Calculated properties

## orthorhombic TiPtSi2(100) (Pmn2_1), 10.0 Å film
DFT (PBEsol) results
remark: doubtful: the reference from which the result counts may be unsound
surface formation energy: 1.27 J/m²

## tetragonal AlB2N2P(100) (I-4m2), 5.9 Å film
r²SCAN+D3(BJ)-ATM results
remark: doubtful: the cells may differ in a second way, such as a distortion that only some of them made, so their differences needn't come from the stated change
surface formation energy: 1.15 J/m²